- C [Fd3̄m], point defect Hf_{C}, charge -1, spin 1/2, about D2d symmetry, nucleus: C with 4 C at 1.49 to 1.57 Å, 2.6 Å from the atom with the most spin, mean of 8 alike: DD-PBE0 on HSE06 geometries isotropic HFCC for ¹³C 61.1 MHz, axial component b of the carbon-13 hyperfine tensor (A∥ = a + 2b) 0.84 MHz, Voronoi atomic spin population ρ 0.017 electrons
- antipolar orthorhombic (Pbca) Hf₀.₅Zr₀.₅O₂ doped with 6.25 cat.% Er, charge-compensated by oxygen vacancies on 1.56% of the O sites, film constrained in plane to the (001) net of the polar phase, biaxially strained by 0%, own lowest-energy orientation, alloy modeled by one Hf₁₅Zr₁₅Er₂O₆₃ SQS: PBEsol (remark: not checked against measurements) shortest pseudocubic lattice parameter 5.049 Å, middle pseudocubic lattice parameter 5.073 Å, length of the longest pseudocubic cell edge 5.252 Å
- reactant-side complex (gas-phase ligand exchange, PtH(CH₃)(CO)₂ + BH₃ → PtH₂(CO)₂ + BH₂CH₃), multiplicity = 1: ωB97X-D3(BJ) B–C separation for the bond created by the reaction 3.07 Å, B-C Mayer bond order (bond formed by the reaction) 0.00
- non-crystalline Al₂O₃ carrying 7.2 OH per nm² of surface, C atom (in a molecule with no bond to the surface; bonded to O and Ru; one of 3 alike) of intact adsorbed tricarbonyl(2,3-dimethylbutadiene)ruthenium, θ = 0.90 nm⁻²: PBEsol ΔSCF on r²SCAN+rVV10 geometries (remark: its lab check passed, but had no case like this; one small patch, and a learned potential made the glass; the surface is metastable, as it has a lower form) C 1s binding energy (referenced to the vacuum level of the adsorbate-free surface, calibrated to one measured line) 292.76 eV
- gas-phase AlH₂Cl + SiH₄ ligand-exchange product complex before dissociation into AlH₃ and SiH₃Cl, multiplicity = 1: PW6B95-D3(BJ)//ωB97X-D3(BJ) (remark: not checked against measurements) relative enthalpy ΔH at 298 K (isolated reactants taken as zero) 41.9 kJ/mol
- Zr at the coincidence interface of Ru(0001) with bcc Ta(110), one solute per 0.76 nm² of interface, lattice-matched at 6:5 surface cells with a 19.5° twist, mismatch strain of 0.2% and -1.8% taken up by Ta: RPBE (remark: the same calculation in r2SCAN missed its lab check; an idealized interface, with no sites tried inside the Ta; the conductor would break within itself first) solute-induced change in the work of separation per solute atom in the Rice-Wang model, solute on the Ru side after fracture (negative = embrittling) -0.95 eV
- amorphous Ga-Zn oxide (Ga:Zn = 2:1), O atom (neighbours Ga at 1.83 Å (which has 4 O), Ga at 1.88 Å (4 O), Zn at 2.06 Å (4 O); 2.06 Å from the defect) at an O vacancy (charge +2; the missing O was bonded to 3 Ga; nearest metals Ga at 2.1 Å, Ga at 2.1 Å, Ga at 2.6 Å, Ga at 2.8 Å and Zn at 2.9 Å), 1 eV broadening, energy scale calibrated to ZnO's measured peak: r²SCAN with half a core hole (remark: such values missed their lab check; a learned potential made the glass) O K-edge absorption onset at a cross section of 0.25 Mb 532.44 eV, O K-edge XAS centroid (528–548 eV) 538.91 eV, oxygen K-shell absorption peak energy Ep (only peak) 537.7 eV
- dissociation of adsorbed SiHCl₃ into SiHCl₂* and Cl* on Si-terminated WSi₂(112) (tetragonal phase) bearing 4.8 CH₃ per nm², A = 1.24 nm²: harmonic transition-state theory on optB88-vdW//rev-vdW-DF2 (remark: the same calculation in rev-vdW-DF2 missed its lab check on clean surfaces' barriers; the surface itself rearranges; the layer rearranges into a higher form than its reference, and a lower one may exist; the barrier may be too high, as the path starts above the reactants' lowest state) log10 of the reverse reaction rate per site in s⁻¹ at unit coverages and 300 °C 0.8
- Co5 on θ-TaN(0001) terminated by a full NH layer in place of the next N: PBEsol (remark: an idealized termination; the same calculation in r2SCAN+rVV10 missed its lab check; reactions weren't searched for, so a lower one may exist) ΔE (surface-bond-breaking vs lowest-energy intact configuration) -1.74 eV
- Mo(CH₂CHCHCH₂)₃* → Mo(CH₂CHCHCH₂)₂* + CH₂CHCHCH₂* on Mo(110) precovered with 11.4 O atoms/nm², A = 1.75 nm²: harmonic transition-state theory on rev-vdW-DF2 (remark: this method missed its lab check on clean surfaces' barriers; the layer has a lower arrangement that the search missed; the barrier may be far too high, as the path may not begin at the reactant's lowest pose; the layer rearranges into a higher form than its reference, and a lower one may exist; any barrier to entering the layer is left out; only an estimate, as no saddle converged; may be too fast, as any rise to the separated fragments isn't counted) log10 of the reactive sticking coefficient at 300 °C, neglecting site blocking by the layer -4.7
- nitrogen on the oxygen site near the interface of a-Al₂O₃ on a-InGaZn₄O₇, site in the amorphous Al₂O₃ film, 2.3 Å off interface 1, CN = 4 (Al): HSE06 (remark: one site in one model; a metastable level; includes a wider rearrangement of the stack; not converged with the cell's size; this method missed its lab check) defect level (+4/+3) above EV of a-InGaZn₄O₇ 1.87 eV, depth of the (+4/+3) defect level below the conduction band edge of amorphous InGaZn₄O₇ 0.61 eV, defect level (+4/+3) above EV of a-Al₂O₃ 1.85 eV, depth of the (+4/+3) defect level below the conduction band edge of amorphous Al₂O₃ 3.59 eV
- Cl-covered Si(100)-p(2×1) with all dimers doubly occupied (one Cl per dimer Si), C atom (in C4H11O3P; bonded to 2 H and 2 C; C-C 1.52 to 1.53 Å) of reacted BuPO3H2 (bonded to the surface, from which Cl came loose), θ = 0.42 nm⁻²: PBEsol ΔSCF on r²SCAN+rVV10 geometries (remark: its lab check passed, but had no case like this; other products may be lower) C 1s binding energy (referenced to the vacuum level of the adsorbate-free surface, calibrated to one measured line) 290.34 eV
- ZrC [Fm3̄m], interstitial Fe diffusion: optB86b-vdW on r²SCAN geometries (remark: not checked against measurements) 3D migration barrier 0.78 eV, solution energy at the highest saddle point, relative to bulk Fe 6.20 eV
- gaseous CFClBr2, name: dibromochlorofluoromethane: G0W0@ωB97X-D3(BJ)//ωB97X-D3(BJ) IE of occupied level 7, numbered from the top with degenerate levels merged 14.4 eV, IE of occupied level 8, numbered from the top with degenerate levels merged 14.5 eV, IE of occupied level 9, numbered from the top with degenerate levels merged 18.0 eV, IE of occupied level 10, numbered from the top with degenerate levels merged 18.2 eV
- α-cristobalite SiO2(101) with 4.9 single silanols per nm², band of the antisymmetric N-H stretch of NH2 bonded to Hf (one mode per cell) at the reacting site after the step O-HfI3* + NH3 → O-HfI2(NH2)* + HI (earlier: HfI4 binds at O-H and loses I as HI), 1.6 nm² cell: PBEsol (remark: another conformer than in r2SCAN+rVV10; the product may have lower forms) mean bond distance of the stretching bonds 1.025 Å
- single Ni adatom at an A step (with a square microfacet) of Os(0001): PBEsol (remark: the same calculation in r2SCAN+rVV10 missed its lab check on barriers) terrace migration energy for hopping, upper terrace 0.397 eV, hopping activation energy along the base of the step 0.981 eV, barrier for adatom descent by rolling over the step edge, from the upper-edge site 0.567 eV, Ehrlich–Schwöbel barrier via hopping (saddle-point energy at the step minus that on the terrace) 0.105 eV
- unsupported orthorhombic GeO₂(100) film (α-PbO₂ type, Pbcn, 6 cation layers), indexed with a = 4.3 Å, b = 5.3 Å, c = 4.8 Å, coverage of 1 HF per 25 Å² on each surface: PBEsol on r²SCAN+rVV10 geometries (remark: not checked against measurements; sensitive to the arrangement of H) size of the vacuum-level shift from one face to the other 0.00 eV
- GaN(101̄0) with a single OH on each outermost Ga and a single H on each outermost N, recoil ejection of OH from the surface, one run with OH recoiling as a unit at an initial 5.243 eV along the outward normal, bound to the surface by 1 O–Ga bond, its O starting 0.48 Å below the uppermost atom, 0.99 nm² supercell at 0 K: r²SCAN molecular dynamics net rise of the OH over the first 7.28 fs 0.53 Å, net rise of the OH over the first 15.85 fs 1.05 Å, net rise of the OH over the first 26.35 fs 1.53 Å, net rise of the OH over the first 39.85 fs 2.01 Å, net rise of the OH over the first 57.85 fs 2.52 Å, net rise of the OH over the first 78.85 fs 3.01 Å
- HCOOH(ads) → COOH(ads) + H(ads) on Ir(111) at a CH₂CHCH₂ precoverage of 2.9 nm⁻², A = 1.03 nm²: r²SCAN+rVV10//rev-vdW-DF2 (remark: the same calculation in rev-vdW-DF2 missed its lab check on clean surfaces' barriers; any barrier to entering the layer is left out) transition-state energy referenced to the vapor-phase reactant -0.16 eV
- gaseous CoCp(C2Me2)(CO)⁺, doublet, cation of: (2-butyne)(carbonyl)(cyclopentadienyl)cobalt: ωB97X-D3(BJ) zero-point energy 4.918 eV
- SiMe2(NMe2)2 adsorbed on chlorinated monoclinic HfO2(-111), with 2.3 terminal Cl and 6.9 bridging Cl per nm², molecular adsorbate, areal density 0.76 nm⁻²: r²SCAN+rVV10 (remark: not checked against measurements) adsorption energy, defined as E(adsorbate/surface) − E(surface) − E(free adsorbate) -0.54 eV
- short-circuited Ir/o-Hf₀.₅Zr₀.₅O₂/Ir heterostructure (polar Pca2_1 phase, all layers (111)-oriented), 6 cation planes thick, ordered alloy, fcc Ir strained to fit the film, abrupt single-domain model, polarization counted from cubic fluorite, with 1 O added for each outermost cation at its top interface, polarized toward the top interface: PBEsol on r²SCAN+rVV10 geometries (remark: not checked against measurements; includes any change in the interface's reconstruction) ΔE vs. stoichiometric interface (ref. O₂, 0 K, no correction) -1.75 eV per O added
- cubic ZnS (F-43m) with Cl on 1.56% of the S sites (4.0×10²⁰ cm⁻³), periodic array of neutral dopants, at the undoped r2SCAN lattice, no spin-orbit coupling: LAK on r²SCAN geometries (remark: not checked against measurements) doping-induced valence band edge shift (aligned at the host cores) -0.023 eV, Bloch character retained by the valence band edge 97 %, Cl-projected weight of the valence-band edge 0.2 %, doping-induced conduction band edge shift (aligned at the host cores) -0.059 eV, Bloch spectral weight of the CB edge 98 %, proportion of the CBM wavefunction residing on Cl 1.2 %
- Si–O bond cleavage in SiF₃-OSiH₃ (a cluster model of SiO₂) by HF in aqueous solution, plus 2 explicit H2O, etchant conc. 1 M, proceeding associatively: DLPNO-CCSD(T)/CBS//B3LYP-D4 plus ωB97M-V/SMD solvation (remark: this method missed its lab check) Gibbs free energy of the reactant complex relative to the separated reactants at 25 °C 27.8 kJ/mol, Gibbs free energy difference ΔG at 25 °C of transition state 1 (Si-F formation accompanied by H transfer) with respect to the sum of the isolated reactants 42.1 kJ/mol, ΔG of the first intermediate (adduct) vs. separated reactants at 25 °C 22.8 kJ/mol, ΔG‡ of TS2 (Si–O bond making with H transfer, 25 °C) measured from the separated reactants 58.5 kJ/mol, relative free energy at 25 °C of the adduct formed as the second intermediate, with the sum of the isolated reactants set to zero 16.5 kJ/mol, Gibbs free energy of TS3 (Si-O bond cleavage) relative to the separated reactants at 25 °C 42.6 kJ/mol
- Pd₂Si [P6̄2m], point defect Zn_{Si}, energetically preferred site among the inequivalent ones: r2SCAN (remark: not checked against measurements) Zn impurity formation energy, referenced to bulk Zn and bulk Si 0.45 eV
- the gas-phase ion-pair formation e⁻ + Zr(NHtBu)(OMe)3 → Zr(NHtBu)(OMe)2⁺ (rearranged) + OCH3⁻ + e⁻: B2GP-PLYP-D3(BJ)//ωB97X-D3(BJ) (remark: not checked against measurements) thermochemical threshold at 0 K 8.91 eV
- deprotonation of [As(C₂H₃O₂)(OH)₂] to [AsO(C₂H₃O₂)(OH)]⁻ and H⁺ in aqueous solution, ligand, in any protonation state: acetate: DLPNO-CCSD(T)/CBS//B3LYP-D4 plus ωB97M-V/SMD solvation with no outer waters and a literature proton hydration energy (remark: the same calculation in ωB97M-V/SMD missed its lab check; the method's mean absolute error on like measurements is 4.4 log units) acidity constant pK_a at 25 °C 11.1
- regular O atom (as a self-trapping site) near the interface of amorphous HfO2 on amorphous InGaZn4O7, site in the amorphous HfO₂ film, 3.7 Å off interface 1, CN = 2 (Hf): HSE06 (remark: one site in one model; this method missed its lab check) 17O isotropic hyperfine interaction at the main spin-bearing atom, charge state +1 -46.8 MHz
- zinc-blende Si₀.₅Ge₀.₅, P_{Ge}–P_{Si} complex, an ordered alloy, charge +1, spin 1/2, about C3v symmetry, nucleus: Ge with 4 Si at 2.40 Å, 5.98 Å from the atom with the most spin, mean of 3 alike: r²SCAN on HSE06 geometries (remark: the isotropic part lacks core polarization) isotropic component of the germanium-73 hyperfine tensor -8.66 MHz, ⁷³Ge axial hyperfine parameter b (defined by A∥ = a + 2b) -0.53 MHz
- amorphous In-Ga oxide (In:Ga = 1:5), O atom (bonded to 3 Ga; 2.78 Å from the defect) at an O vacancy with one H 2.2 Å away (charge -1; as H on metal; the missing O was bonded to 3 Ga; the metals nearest to the vacant site are Ga at 1.5 Å, Ga at 1.6 Å, Ga at 2.2 Å, In at 3.2 Å and Ga at 3.4 Å): LAK on r²SCAN geometries (remark: such values missed their lab check; a learned potential made the glass; metals trap two of the electrons, and in HSE06 such forms are almost never as stable as charge +1) oxygen-17 quadrupolar coupling C_Q 5.60 MHz
- aqueous cleavage of the Si-O bond of Si(OH)3-OH by water (helped by acetic acid), plus 3 explicit H2O, etchant conc. 1 M, proceeding associatively: r²SCAN-D4/SMD//B3LYP-D4 (remark: this method missed its lab check; the change with temperature is unreliable) log10 of the per-bond transition state theory rate in s⁻¹ at 80 °C in 1 M etchant 2.7
- inward N diffusion step at the NiSi(010) surface terminated by Ni and Si, cell convention b < a < c, the least tightly bound atom in a 10.4 N/nm² overlayer (6 per cell), the others kept adsorbed, most stable site on the surface → most stable site with depth d ≤ 2.15 Å: r²SCAN+rVV10 on rescaled rev-vdW-DF2 geometries (remark: not checked against measurements; a lower route may have been missed; the saddle leads to a state with a displaced host atom) overall energy barrier without zero-point correction 1.72 eV